Computed values

| crystal | space group | case | method | result |
|---|---|---|---|---|
| 4H-silicon carbide | - | complex of a vanadium-for-Si substitution and a vacancy on the Si sublattice, 4H polytype, charge -1, spin 1, on the hexagonal site of Si and the quasi-cubic site of Si, about Cs symmetry, nucleus: Si with 4 C at 1.84 to 1.90 Å, 1.84 Å from the atom with the most spin | PBEsol on HSE06 geometries | net spin on the atom (in its Voronoi cell) 0.008 electrons |
| monoclinic hafnium dioxide | P2_1/c | Sn–W defect pair (Sn_Hf–W_Hf), charge 0, spin 1, about C1 symmetry, nucleus: Sn with 7 O at 2.03 to 2.35 Å, part of the defect, 3.41 Å from the atom with the most spin | DFT-HSE06 | net spin on the atom (in its Voronoi cell) 0.014 electrons; net s spin on the atom (in its PAW sphere) 0.017 electrons; net p spin on the atom (in its PAW sphere) 0.005 electrons |